Simulation summary

crystal, space group, system, theory, remark, total magnetization of the cell [μB], highest spin magnetic moment among all atomic sites [μB]
Sc2In3AlN6, Pm, "neutral v_Sc defect (site 1 of 2), 24-atom simulation cell", mBJ, -, 3, 0.508
HfZrO4, P-4m2, "neutral v_Hf defect, 24-atom simulation cell", GGA-PBEsol, -, 4, 0.554
AgMnPO4, P-1, "Sn substituting for P (site 1 of 2), 1 in 4", r²SCAN, -, 19, 4.563
In4GaP5, Cm, "neutral Ga_P defect (site 2 of 5), 30-atom simulation cell", GGA-PBEsol, "doubtful: the moment doesn't fit the electron count, so bands are partly filled on this k-mesh", 0.667, 0.107
RbKCl2, P4/mmm, "Sr_Rb defect, Sr doping level: 25%", GGA-PBE, doubtful, 0.125, 0.014
Ga4SeS3, P3m1, "Cd_Ga defect (site 3 of 4), 1 of 16 replaced", PBE+D3(BJ), "doubtful: the moment doesn't fit the electron count, so bands are partly filled on this k-mesh", 0.560, 0.031
Na2HCl, C2/m, "S_Cl defect, in-plane biaxial strain of +0.5%, (10-10) orientation (pseudocubic {211}), 1-in-9 substitution", PBE+D3(BJ), -, 1, 0.875
InGaAl2N4, Cm, "neutral v_Ga defect (site 2 of 2), 32-atom simulation cell", GGA-PBEsol, -, 3, 0.495
In4GaP2As3, Cm, "neutral In vacancy (site 2 of 4), 30-atom cell", GGA-PBE, "doubtful: the moment doesn't fit the electron count, so bands are partly filled on this k-mesh", 0.744, 0.233
calcite-type AlBO3, -, "Ge_B defect, 1 of 8 replaced", GGA-PBE, -, 1, 0.372
lead-tin yellow type I (Pb2SnO4), P4_2/mbc, "Bi_Sn defect, 1 of 4 replaced", GGA-PBEsol, doubtful, 0.333, 0.044
YAlO3, R32, "neutral v_Al defect, 40-atom simulation cell", GGA-PBE, -, 3, 0.336
Hf3Si3N8, R3, "neutral v_Hf defect, 28-atom simulation cell", GGA-PBEsol, -, 1.913, 0.386
P, -, "Ge_P defect in a sheet, 1 of 32 replaced", GGA-PBEsol, -, 1, 0.126
W2MoS3Se3, -, "Br_S defect (site 2 of 3) in a sheet, 1 of 9 replaced", GGA-PBE, -, 1, 0.352
RbPb2PBr2, P-6m2, "S_P defect, 1 of 4 replaced", SCAN, doubtful, 0.213, 0.019